According to DFT-PBEsol, Ba3SrSi8 (space group Cmmm) (-0.8% biaxial strain in the (001) plane) has a volume of 24 Å³ per atom.
According to hybrid DFT (HSE06), CdHgCu4Si2Se8 (space group Pm) has a theoretical smallest direct gap of 1.287 eV.
At the HSE06@PBE level, a freestanding sheet of Bi2Te2Se (+1.5% biaxial strain in its plane) shows an ionization energy of 5.7 eV.
According to GLLB-SC, InAlSc8N10 (space group P2/m) has a theoretical smallest direct gap of 1.740 eV.
At the rSCAN level, ScLiSe2 (space group Imma) (remark: doubtful: it includes the strain energy of another functional's geometry) shows a formation energy of -1.8 eV per atom.
At the DFT-PBE level, Sc2BiAlO6 (space group P-6m2) (at 16 GPa) shows a hole mass (harmonic mean over directions) of 0.969 m_e.
According to DFT (r2SCAN), PtRhTa6 (space group P4/mmm) (on the lattice of W6RhPt) has a density of states within about 0.2 eV of the Fermi level of 0.923 states/eV per atom.
At the DFT-PBE level, Ti2GeO6 (space group C222) shows a lattice constant a of 5.703 Å, a lattice constant b of 9.759 Å, a lattice constant c of 6.221 Å, a density of 2.536 g/cm³ and a mean distance to the nearest neighbour of 1.784 Å.